First-principles data

crystal & system & theory & remark & ⁶⁷Zn NMR quadrupolar coupling parameter C_Q [MHz] \\
\hline
amorphous InGaZnO4 & Zn atom (bonded to 5 O at 1.94 to 2.33 Å), quenched, defect-free, sample ID 5 & LAK on r2SCAN geometries & such values missed their lab check; a learned potential made the glass & -32.1 \\